Q: What does r²SCAN give for the neutral point defect V(W) in WCrLa3O6S3 [P6_3/m, #176] (W-rich)?
A: The unrelaxed formation energy is 17.48 eV and the change of net moment is 0.2 μB.

Q: What does r²SCAN give for the neutral point defect V(Cu) in InCuGeS4 [I-4, #82] (Cu-rich)?
A: The unrelaxed formation energy is 1.42 eV.

Q: What does r²SCAN give for the neutral point defect V(C) in LiPr2C2N4F3 [C2/c, #15] (C-rich)?
A: The unrelaxed formation energy is 8.30 eV and the change of net moment without 4f moments is 2 μB.

Task: estimate the r²SCAN result for the neutral point defect V(Pr) in PbMgPrLa [F-43m, #216] (Pr-rich).
Answer: unrelaxed formation energy 1.39 eV

Task: estimate the r²SCAN result for a neutral Ga vacancy in Ba5Ga5Sn [P-6m2] (site 3k at 0.81 0.19 0.5, Ga-rich).
Answer: unrelaxed formation energy 1.65 eV

Q: What does r²SCAN give for the neutral point defect V(Al) in CuAu-ordered Ga0.5Al0.5N (Al-rich)?
A: The unrelaxed formation energy is 10.15 eV and the change of net moment is 3 μB.

Task: estimate the r²SCAN result for the neutral point defect V(Ba) in PdHo2BaO5 [P4/mbm, #127] (Ba-rich).
Answer: unrelaxed formation energy 8.57 eV

Task: estimate the r²SCAN result for the neutral point defect V(O) in Ca2PO3N [Pnma, #62] (site 4c at 0.49 0.25 0.55, O-rich).
Answer: unrelaxed formation energy 5.60 eV and change of net moment 0.0 μB

Q: What does r²SCAN give for the neutral point defect V(La) in La3B2N5 [P2_1/c, #14] (site 4e at 0.01 0.11 0.12, La-rich)?
A: The unrelaxed formation energy is 9.94 eV and the change of net moment is 1 μB.

Task: estimate the r²SCAN result for the neutral point defect V(O) in SrMgS2O8 [R-3, #148] (site 6c at 0 0 0.32, O-rich).
Answer: unrelaxed formation energy 3.61 eV and change of net moment 0.0 μB

Q: What does r²SCAN give for the neutral point defect V(Cu) in CuTlPO4 [C2/c, #15] (Cu-rich)?
A: The unrelaxed formation energy is 4.46 eV and the change of net moment is 1 μB.

Task: estimate the r²SCAN result for the neutral point defect V(Ni) in NiMgTb [Cmcm, #63] (Ni-rich).
Answer: unrelaxed formation energy 1.07 eV and change of net moment without 4f moments 0.0 μB